First-principles data

According to DFT-r2SCAN, cubic BaPbHf<sub>2</sub>O<sub>6</sub> (space group Fm-3m, cubic) (remark: doubtful) has a harmonic mean of the directional hole effective masses of 1.559 m_e.

According to DFT-HSE06, wolframite-type GaTaO<sub>4</sub> (+1% biaxial strain in the (010) plane) (remark: doubtful) has a harmonic mean of the directional hole effective masses of 3.959 m_e.

At the DFT (LDA) level, monoclinic BaHfSb<sub>2</sub>O<sub>8</sub> (space group C2/m, monoclinic) (+0.75% biaxial strain in the (001) plane) (remark: doubtful) shows a harmonic mean of the directional hole effective masses of 3.436 m_e.

At the r2SCAN+rVV10 level, monoclinic AlB<sub>2</sub>N<sub>3</sub> (space group C2/m, monoclinic) (at 0.5 GPa) (remark: doubtful) shows a harmonic mean of the directional hole effective masses of 1.025 m_e.

At the AM05 level, 2H-SrNiO<sub>3</sub> (+2.4% biaxial strain in the (11-20) plane) (remark: doubtful) shows a harmonic mean of the directional hole effective masses of 3.344 m_e.

According to DFT-PBEsol, GaSnO3 (space group P-31m) (on the lattice of AlSnO3) has a harmonic mean of the directional hole effective masses of 0.778 m_e, a G<sub>VRH</sub> of 32.38 GPa, a Young's modulus (Voigt–Reuss–Hill average) of 89.82 GPa, a single-crystal elastic constant C11 of 240.5 GPa and a single-crystal elastic constant C12 of 112.6 GPa.

According to DFT-PBEsol, reidite (ZrSiO<sub>4</sub>) (+1.5% biaxial strain in the (110) plane) has a harmonic mean of the directional hole effective masses of 1.515 m_e, an E<sub>strain</sub> of 5.213 meV per atom and a direction-averaged in-plane stress σ<sub>ip</sub> (positive for tension) of 5.969 GPa.

According to DFT-r2SCAN, orthorhombic B<sub>6</sub>NAs<sub>5</sub> (space group Pmm2, orthorhombic) has a harmonic mean of the directional hole effective masses of 0.228 m_e.

At the LMBJ level, tetragonal MgB<sub>2</sub>Se<sub>4</sub> (space group I4/m, tetragonal) shows a harmonic mean of the directional hole effective masses of 0.633 m_e.

At the DFT (LDA) level, rhombohedral KLiNb<sub>2</sub>Se<sub>6</sub> (space group R3, rhombohedral) shows a harmonic mean of the directional hole effective masses of 0.424 m_e.

At the PBEsol+D3(BJ) level, zincblende MgSe (space group F-43m, cubic) shows a harmonic mean of the directional hole effective masses of 0.496 m_e.

According to DFT-r2SCAN, NaCdI3 (space group R-3) (+2% biaxial strain in the (0001) plane) has a harmonic mean of the directional hole effective masses of 1.554 m_e.

At the PBEsol+D3(BJ) level, O (space group C2/m) (at 6 GPa) (remark: doubtful) shows a harmonic mean of the directional hole effective masses of 1.988 m_e.

At the HSE06+D3 level, C6H7FO3 (space group P1) (at 1 GPa) (remark: doubtful) shows a harmonic mean of the directional hole effective masses of 6.899 m_e.

According to DFT-r2SCAN, orthorhombic Ca<sub>2</sub>CdPSb (space group Cmc2<sub>1</sub>, orthorhombic) (+1% uniaxial strain along [100], other dimensions held) has a harmonic mean of the directional hole effective masses of 0.517 m_e, an E<sub>strain</sub> of 0.754 meV per atom and an axial stress under uniaxial loading (tensile positive) of 1.028 GPa.

At the rVV10 level, rhombohedral ZrTeBrI (space group R3m, rhombohedral) shows a harmonic mean of the directional hole effective masses of 1.007 m_e.